Calculated properties

Formula, System, Theory, Remark, Result
bare Pt(111), "N atom (bonded to 2 C, and to Pt of the surface) of intact adsorbed pyridine, coverage 0.94 per nm²", PBEsol ΔSCF on r2SCAN+rVV10 geometries, "its lab check passed, but had no case like this", N 1s core-level binding energy relative to E_F (calibrated against one experimental peak) 398.03 eV
(10-10)-oriented β-Si3N4 with 4.5 NH2 and 4.5 NH surface species per nm², "band of the rock of NH2 bonded to Si (6 modes per cell) at the reacting site before the step N-H* + HfCl4 → N-HfCl3* + HCl, supercell cross-section 1.3 nm²", DFT (PBEsol), not checked against measurements, absolute IR intensity A per cell (E-field perpendicular to the surface) 0.3 km/mol